## trigonal NpFeI6 in P-31m, trigonal
r²SCAN+U+rVV10 shifted to the HSE06 gap results
calculated absorption onset relative to the band gap: 0.14 eV
direct absorption edge (α = 10 μm⁻¹): 2.73 eV
coefficient of direct absorption for 589 nm light: 3.5 per μm
photovoltaic efficiency limit of a 0.5 μm film from direct optical transitions: 21.8 %